Calculated properties

The reaction Zr* + F* + SiBr4(g) → ZrBr* + SiFBr3(g) at a top Zr atom (originally bonded to 6 F) on β-ZrF4 (100) surface (1.54 nm² supercell) was studied in RPBE//r²SCAN+rVV10 (remark: not checked against measurements), where its ΔE of ligand uptake equals -0.04 eV.
The reaction Y* + F* + Ga(NMe2)3(g) → Y(NMe2)* + GaF(NMe2)2(g) at a top Y atom (originally bonded to 8 F) on YF3 (010) surface (1.66 nm² supercell) was studied in ωB97M-V//r²SCAN+rVV10 (remark: not checked against measurements), where its ΔE of ligand uptake equals 0.73 eV.
The reaction Al(hfac)2* + F* + Hhfac(g) → Al(hfac)3* + HF(g) at the added Al atom (originally bonded to 5 F) on AlF3/α-AlF3(01-12) with one AlF3 unit added (1.92 nm² supercell) was studied in HSE06-D3(BJ)//r²SCAN+rVV10 (remark: not checked against measurements; a state may be metastable; crowded by its periodic images), where its ΔE of ligand uptake equals 0.09 eV.
The reaction Hf(CH3COO)3* + CH3COOH(g) → Hf(CH3COO)4* + H* (on O) at a top Hf atom (originally bonded to 6 O) on m-HfO2(-111), clean surface (1.31 nm² supercell) was studied in RPBE//r²SCAN+rVV10 (remark: not checked against measurements; a state may be metastable; crowded by its periodic images; the last uptake includes an O atom's return to its site), where its ΔE of ligand uptake equals -0.59 eV.
The reaction Al(HCOO)* + F* + HCOOH(g) → Al(HCOO)2* + HF(g) at a top Al atom (originally bonded to 2 O and 2 F) on am-Al2O3 with 7.2 F per nm² of surface (1.11 nm² supercell) was studied in ωB97M-V//r²SCAN+rVV10 (remark: not checked against measurements; a state may be metastable; one patch of a glass that a learned potential made; the surface is metastable, as it has a lower form), where its ΔE of ligand uptake equals 0.00 eV.
The reaction Sc* + CF3COOH(g) → Sc(CF3COO)* + H* (on O) at a top Sc atom (originally bonded to 5 O) on clean Sc2O3(111) surface of the bixbyite phase (1.67 nm² supercell) was studied in HSE06-D3(BJ)//r²SCAN+rVV10 (remark: not checked against measurements; a state may be metastable), where its ΔE of ligand uptake equals -2.67 eV.
Within ωB97M-V//r²SCAN+rVV10, the reaction Mg(CH3)* + F* + Al(CH3)3(g) → Mg(CH3)2* + AlF(CH3)2(g) at a top Mg atom (originally bonded to 5 F) on MgF2 (110) surface (1.58 nm² supercell) (remark: not checked against measurements; a state may be metastable) is found to have a ΔE of ligand uptake of 1.42 eV.
The reaction La(C2H5)2* + F* + C2H6(g) → La(C2H5)3* + HF(g) at a top La atom (originally bonded to 9 F) on LaF3(0001) (1.33 nm² cell) was studied in HSE06-D3(BJ)//r²SCAN+rVV10 (remark: not checked against measurements; a state may be metastable), where its ΔE of ligand uptake equals 4.18 eV.
The reaction Co* + Hacac(g) → Co(acac)* + H* (on O) at a top Co atom (originally bonded to 5 O) on pristine CoO(100) surface (1.42 nm² supercell) was studied in RPBE//r²SCAN+rVV10 (remark: not checked against measurements), where its ΔE of ligand uptake equals 0.03 eV.
The reaction In(tfac)2* + Htfac(g) → In(tfac)3* + H* (on O) (tfac = trifluoroacetylacetonate) at a top In atom (originally bonded to 5 O) on clean In2O3(111) surface of the bixbyite phase (1.78 nm² supercell) was studied in ωB97M-V//r²SCAN+rVV10 (remark: not checked against measurements; a state may be metastable; crowded by its periodic images), where its ΔE of ligand uptake equals -1.51 eV.
Within HSE06-D3(BJ)//r²SCAN+rVV10, the reaction Zr(NMe2)* + F* + HNMe2(g) → Zr(NMe2)2* + HF(g) at a top Zr atom (originally bonded to 6 F) on β-ZrF4 (100) surface (1.54 nm² supercell) (remark: not checked against measurements; a state may be metastable) is found to have a ΔE of ligand uptake of 1.09 eV.
The reaction Mo(CO)4* + CO(g) → Mo(CO)5* at the added Mo atom (originally bonded to 4 Mo) on Mo(110) with a single adatom (1.75 nm² supercell) was studied in RPBE//r²SCAN+rVV10 (remark: not checked against measurements; a ligand lies nearer to the terrace than to the adatom; a state may be metastable), where its ΔE of ligand uptake equals -1.52 eV.
Within rev-vdW-DF2//r²SCAN+rVV10, the reaction Hf* + F* + CH4(g) → Hf(CH3)* + HF(g) at a top Hf atom (originally bonded to 6 F) on amorphous HfOF2 (1.39 nm² cell) (remark: not checked against measurements; one site of one small amorphous model) is found to have a ΔE of ligand uptake of 2.35 eV.
Within rev-vdW-DF2//r²SCAN+rVV10, the reaction Ga(Me2amd)* + F* + H(Me2amd)(g) → Ga(Me2amd)2* + HF(g) (Me2amd = N,N'-dimethylacetamidinate) at a top Ga atom (originally bonded to 3 F and 2 O) on fluorinated β-Ga2O3(010) with 11.6 F/nm² (1.37 nm² supercell) (remark: not checked against measurements; a state may be metastable; the surface is metastable, as it has a lower form) is found to have a ΔE of ligand uptake of 0.33 eV.
The reaction ZnH* + F* + SiH4(g) → ZnH2* + SiH3F(g) at a top Zn atom (originally bonded to 5 F) on ZnF2 (110) surface (1.65 nm² supercell) was studied in ωB97M-V//r²SCAN+rVV10 (remark: not checked against measurements; a state may be metastable), where its ΔE of ligand uptake equals 0.31 eV.
The reaction Sn(CH3)2* + F* + Al(CH3)3(g) → Sn(CH3)3* + AlF(CH3)2(g) at a top Sn atom (originally bonded to 6 F) on SnF4 (001) surface (1.65 nm² supercell) was studied in HSE06-D3(BJ)//r²SCAN+rVV10 (remark: not checked against measurements; a state may be metastable), where its ΔE of ligand uptake equals -0.45 eV.
The reaction Cu(NH3)* + NH3(g) → Cu(NH3)2* at a top Cu atom (originally bonded to 4 Cl) on CuCl2 (001) surface (1.67 nm² supercell) was studied in r²SCAN+rVV10 (remark: not checked against measurements; a lower magnetic state may exist; a state may be metastable), where its ΔE of ligand uptake equals -0.63 eV.
Within RPBE//r²SCAN+rVV10, the reaction Ga* + F* + CH4(g) → Ga(CH3)* + HF(g) at a top Ga atom (originally bonded to 5 F) on fivefold site of GaF3(01-12) (2.01 nm² supercell) (remark: not checked against measurements; a state may be metastable) is found to have a ΔE of ligand uptake of 1.68 eV.
Within HSE06-D3(BJ)//r²SCAN+rVV10, the reaction SnCl3* + F* + SiCl4(g) → SnCl4* + SiFCl3(g) at a top Sn atom (originally bonded to 5 O and 1 F) on fluorinated (110)-oriented rutile SnO2 with a surface fluorine concentration of 9.3 atoms nm⁻² (1.29 nm² supercell) (remark: not checked against measurements; a state may be metastable; sensitive to the slab's thickness; the last uptake includes an O atom's return to its site) is found to have a ΔE of ligand uptake of 0.12 eV.
Within ωB97M-V//r²SCAN+rVV10, the reaction Hf* + F* + Hhfac(g) → Hf(hfac)* + HF(g) at a top Hf atom (originally bonded to already come out onto the surface, 6.3 Å from its site, and has 6 F) on F-covered monoclinic HfO2(-111), 18.3 F atoms/nm² (rebuilt surface structure, A_cell = 1.31 nm²) (remark: not checked against measurements; the surface has many rebuilt forms, and lower ones may exist; the surface is metastable, as it has a lower form) is found to have a ΔE of ligand uptake of -0.53 eV.
The reaction Hf* + F* + iPrOH(g) → Hf(OiPr)* + HF(g) at a top Hf atom (originally bonded to 6 F) on HfF4(100) (1.52 nm² cell) was studied in RPBE//r²SCAN+rVV10 (remark: not checked against measurements), where its ΔE of ligand uptake equals 0.22 eV.
The reaction Sc(acac)2* + F* + Sn(acac)2(g) → Sc(acac)3* + SnF(acac)(g) at a top Sc atom (originally bonded to 6 F) on six-coordinated surface site of ScF3(100) (1.62 nm² supercell) was studied in RPBE//r²SCAN+rVV10 (remark: not checked against measurements; a state may be metastable; crowded by its periodic images), where its ΔE of ligand uptake equals 2.04 eV.
The reaction Zn(NMe3)* + NMe3(g) → Zn(NMe3)2* at a top Zn atom (originally bonded to 4 F and 1 O) on fluorine-passivated wurtzite ZnO(10-10) with 11.9 fluorine atoms per nm² (1.34 nm² supercell) was studied in HSE06-D3(BJ)//r²SCAN+rVV10 (remark: not checked against measurements; a state may be metastable; the surface is metastable, as it has a lower form), where its ΔE of ligand uptake equals -1.06 eV.
Within r²SCAN+rVV10, the reaction Mg(NH2)* + Cl* + NH3(g) → Mg(NH2)2* + HCl(g) at a top Mg atom (originally bonded to 5 Cl) on MgCl2 (10-14) surface (1.56 nm² supercell) (remark: not checked against measurements) is found to have a ΔE of ligand uptake of 1.09 eV.